DFT results

YGaAlN3 (Imm2) (on the lattice of InGaAlN3) was studied in PBEsol, where its computed direct gap E$_g$,dir equals 1.463 eV.
Ba2TiSnO6 (P4/mmm) (+1.2% uniaxial strain along [001]) was studied in r2SCAN (remark: doubtful), where its conduction-band effective mass equals 0.72 m_0.
Within optB88-vdW, tungsten(IV) sulfide (P6$_3$/mmc, hexagonal) (+3.6% (0001) biaxial strain, out-of-plane dimension fixed) is found to have a minimum optical phonon frequency ω$_{min}$ at the Γ point (imaginary modes negative) of 24.77 cm-1.
Within PBE+D3(BJ), CaH2 (P42/nmc) (at 16 GPa) is found to have a H − H(P42/mnm) of -255.4 meV per atom.